{"formula": "gaseous SrH", "case": "name: strontium monohydride", "xc": "G0W0@ωB97X-D3(BJ)//ωB97X-D3(BJ)", "remark": "not checked against measurements", "binding energy of the occupied level numbered 1 from the HOMO, degenerate sets counted once [eV]": 5.5, "binding energy of the occupied level numbered 2 from the HOMO, degenerate sets counted once [eV]": 7.9, "binding energy of the occupied level numbered 3 from the HOMO, degenerate sets counted once [eV]": 8.3}
{"formula": "gaseous CHBrI2", "case": "name: bromodiiodomethane", "xc": "G0W0@ωB97X-D3(BJ)//ωB97X-D3(BJ)", "binding energy of the occupied level numbered 1 from the HOMO, degenerate sets counted once [eV]": 9.5, "binding energy of the occupied level numbered 2 from the HOMO, degenerate sets counted once [eV]": 10.0, "binding energy of the occupied level numbered 3 from the HOMO, degenerate sets counted once [eV]": 10.3, "binding energy of the occupied level numbered 4 from the HOMO, degenerate sets counted once [eV]": 11.0, "binding energy of the occupied level numbered 5 from the HOMO, degenerate sets counted once [eV]": 13.7, "binding energy of the occupied level numbered 6 from the HOMO, degenerate sets counted once [eV]": 14.0}